formula; symmetry; method; average volume per atom [Å³/atom]
Au2Ag; Immm; EAM (force field); 16.8
copper mercury gallium selenide (CuHg2GaSe4); I-4; PET-OMat-S (machine-learned potential); 26.4